Computed values

r²SCAN gives a Sc dopant on an In site (Sc(In)) in cubic indium oxide (minimum-energy configuration at every charge state) (remark: not checked against measurements) a lowest principal value of the elastic dipole (positive if it expands the crystal) (charge 0) of -3.3 eV, a middle principal value of the elastic dipole (positive if it expands the crystal) (charge 0) of -2.9 eV and a highest principal value of the elastic dipole (positive if it expands the crystal) (charge 0) of -2.7 eV.

LAK gives Si on Mo's site in a stack of monoclinic HfO2(010) between Mo(110) electrodes with 5.6 more O per nm² (electrode plane in contact with the oxide, interface 1, first shell of 9 Mo + 2 O, defect coverage 9.4×10¹³ cm⁻²) (remark: one site in one model; includes another atom's leaving its site) a Bader charge of the Si atom of -0.59 e.